First-principles data

With DFT-r2SCAN, we obtain for Pt on Ti's site in Pb2ZrTiO6 [R3m] (remark: the spin is unsure) a number of unpaired electrons in the +1 charge state of 1, a number of unpaired electrons in the 0 charge state of 0.0 and a number of unpaired electrons in the -2 charge state of 0.0.